Calculated properties

With r²SCAN+U shifted to the HSE06 gap, we obtain for CeLiCs2F6 [Fm-3m, no. 225] an E_onset (direct absorption, α = 10/μm) of 6.68 eV, an absorption coefficient at 589 nm from direct transitions of 0.00 per μm and an ideal solar cell efficiency for a 0.5 μm thick absorber with direct absorption only of 0.0 %.
Calculations on cubic PuBaO3 with r²SCAN shifted to the HSE06 gap yield an E_onset (direct absorption, α = 10/μm) of 4.36 eV, an absorption coefficient at 589 nm from direct transitions of 0.00 per μm and an ideal solar cell efficiency for a 0.5 μm thick absorber with direct absorption only of 0.0 %.
Calculations on RhTlFr2F6 [Fm-3m, no. 225] with r²SCAN shifted to the HSE06 gap yield an E_onset (direct absorption, α = 10/μm) of 5.77 eV, an absorption coefficient at 589 nm from direct transitions of 0.00 per μm and an ideal solar cell efficiency for a 0.5 μm thick absorber with direct absorption only of 0.0 %.
With r²SCAN+rVV10 shifted to the HSE06 gap, we obtain for RhRb2S2 [Immm, no. 71] an E_onset (direct absorption, α = 10/μm) of 1.51 eV and an ideal solar cell efficiency for a 0.5 μm thick absorber with direct absorption only of 31.3 %.
With r²SCAN shifted to the HSE06 gap, we obtain for AgNaK2F6 [Fm-3m, no. 225] an E_onset (direct absorption, α = 10/μm) of 3.16 eV, an absorption coefficient at 589 nm from direct transitions of 0.00 per μm and an ideal solar cell efficiency for a 0.5 μm thick absorber with direct absorption only of 3.9 %.
Calculations on InAcF6 [Fm-3m, no. 225] with r²SCAN shifted to the HSE06 gap yield an E_onset (direct absorption, α = 10/μm) of 8.70 eV, an absorption coefficient at 589 nm from direct transitions of 0.00 per μm and an ideal solar cell efficiency for a 0.5 μm thick absorber with direct absorption only of 0.0 %.
Calculations on Ga3Na4Ge3O12Br sodalite with r²SCAN shifted to the HSE06 gap yield an E_onset (direct absorption, α = 10/μm) of 5.77 eV, an absorption coefficient at 589 nm from direct transitions of 0.00 per μm and an ideal solar cell efficiency for a 0.5 μm thick absorber with direct absorption only of 0.0 %.
With r²SCAN+U shifted to the HSE06 gap, we obtain for double perovskite MoNiBa2O6 an E_onset (direct absorption, α = 10/μm) of 4.07 eV, an absorption coefficient at 589 nm from direct transitions of 0.00 per μm and an ideal solar cell efficiency for a 0.5 μm thick absorber with direct absorption only of 0.1 %.
With r²SCAN+U shifted to the HSE06 gap, we obtain for VLiK2Cl6 [Fm-3m, no. 225] an E_onset (direct absorption, α = 10/μm) of 4.07 eV, an absorption coefficient at 589 nm from direct transitions of 0.00 per μm and an ideal solar cell efficiency for a 0.5 μm thick absorber with direct absorption only of 1.8 %.
Calculations on VCaK2F6 [Fm-3m, no. 225] with r²SCAN+U shifted to the HSE06 gap yield an E_onset (direct absorption, α = 10/μm) of 5.93 eV, an absorption coefficient at 589 nm from direct transitions of 0.00 per μm and an ideal solar cell efficiency for a 0.5 μm thick absorber with direct absorption only of 0.0 %.
With r²SCAN shifted to the HSE06 gap + SOC, we obtain for PbNa2F4 [Fd-3m, no. 227] an E_onset (direct absorption, α = 10/μm) of 5.09 eV, an absorption coefficient at 589 nm from direct transitions of 0.00 per μm and an ideal solar cell efficiency for a 0.5 μm thick absorber with direct absorption only of 0.0 %.
With r²SCAN+U shifted to the HSE06 gap, we obtain for MnCoRb2Cl6 [R-3m, no. 166] an E_onset (direct absorption, α = 10/μm) of 4.70 eV, an absorption coefficient at 589 nm from direct transitions of 0.00 per μm and an ideal solar cell efficiency for a 0.5 μm thick absorber with direct absorption only of 0.0 %.
Calculations on N2H20B12 [Fm-3, no. 202] with r²SCAN+rVV10 shifted to the HSE06 gap yield an E_onset (direct absorption, α = 10/μm) of 7.77 eV, an absorption coefficient at 589 nm from direct transitions of 0.00 per μm and an ideal solar cell efficiency for a 0.5 μm thick absorber with direct absorption only of 0.0 %.
Calculations on HfPuBr6 [C2/m, no. 12] with r²SCAN+rVV10 shifted to the HSE06 gap yield an E_onset (direct absorption, α = 10/μm) of 0.35 eV, an absorption coefficient at 589 nm from direct transitions of 1.2 per μm and an ideal solar cell efficiency for a 0.5 μm thick absorber with direct absorption only of 5.5 %.
Calculations on gamma-Mg2SiO4 with r²SCAN shifted to the HSE06 gap yield an E_onset (direct absorption, α = 10/μm) of 7.84 eV, an absorption coefficient at 589 nm from direct transitions of 0.00 per μm and an ideal solar cell efficiency for a 0.5 μm thick absorber with direct absorption only of 0.0 %.
With r²SCAN shifted to the HSE06 gap, we obtain for KBaRhF6 [F-43m] an E_onset (direct absorption, α = 10/μm) of 8.05 eV, an absorption coefficient at 589 nm from direct transitions of 0.00 per μm and an ideal solar cell efficiency for a 0.5 μm thick absorber with direct absorption only of 0.0 %.
With r²SCAN shifted to the HSE06 gap, we obtain for Bi4Ge3O12 [I-43d] an E_onset (direct absorption, α = 10/μm) of 5.18 eV, an absorption coefficient at 589 nm from direct transitions of 0.00 per μm and an ideal solar cell efficiency for a 0.5 μm thick absorber with direct absorption only of 0.0 %.
Calculations on CsI [Fm-3m, no. 225] with r²SCAN+rVV10 shifted to the HSE06 gap yield an E_onset (direct absorption, α = 10/μm) of 5.38 eV, an absorption coefficient at 589 nm from direct transitions of 0.00 per μm and an ideal solar cell efficiency for a 0.5 μm thick absorber with direct absorption only of 0.0 %.
Calculations on PtLi2H6 [Fm-3m, no. 225] with r²SCAN shifted to the HSE06 gap yield an E_onset (direct absorption, α = 10/μm) of 5.65 eV, an absorption coefficient at 589 nm from direct transitions of 0.00 per μm and an ideal solar cell efficiency for a 0.5 μm thick absorber with direct absorption only of 0.0 %.
Calculations on Cd2OsH6 [Fm-3m, no. 225] with r²SCAN shifted to the HSE06 gap yield an E_onset (direct absorption, α = 10/μm) of 4.09 eV, an absorption coefficient at 589 nm from direct transitions of 0.00 per μm and an ideal solar cell efficiency for a 0.5 μm thick absorber with direct absorption only of 0.0 %.
With r²SCAN shifted to the HSE06 gap, we obtain for PdCs2H6 [Fm-3m, no. 225] an E_onset (direct absorption, α = 10/μm) of 4.78 eV, an absorption coefficient at 589 nm from direct transitions of 0.00 per μm and an ideal solar cell efficiency for a 0.5 μm thick absorber with direct absorption only of 0.0 %.
Calculations on Y2CaO4 [Fd-3m, no. 227] with r²SCAN shifted to the HSE06 gap yield an E_onset (direct absorption, α = 10/μm) of 6.15 eV, an absorption coefficient at 589 nm from direct transitions of 0.00 per μm and an ideal solar cell efficiency for a 0.5 μm thick absorber with direct absorption only of 0.0 %.
Calculations on NiPbRb2Cl6 [Fm-3m, no. 225] with r²SCAN+U+rVV10 shifted to the HSE06 gap yield an E_onset (direct absorption, α = 10/μm) of 3.56 eV, an absorption coefficient at 589 nm from direct transitions of 0.00 per μm and an ideal solar cell efficiency for a 0.5 μm thick absorber with direct absorption only of 1.5 %.
With r²SCAN+U shifted to the HSE06 gap, we obtain for Cu2NiTaO6 [P1] an E_onset (direct absorption, α = 10/μm) of 1.82 eV and an ideal solar cell efficiency for a 0.5 μm thick absorber with direct absorption only of 26.4 %.